freestanding ZrO$_{2}$ membrane with (111) faces and 5 cation layers, derived from the cubic Fm-3m polymorph, each face losing 2 O per 45 Å² and gaining 2 F for every O lost
functional: one-shot HSE06 on r2SCAN+rVV10 orbitals and geometries
remark: not checked against measurements; the film left that phase as it relaxed, and what it became depends on the search; the bare film was held to its symmetry
substitution energy per O replaced with 2 F, relative to the clean slab, with HF as reactant and H$_{2}$O as by-product (negative if exothermic): -2.258 eV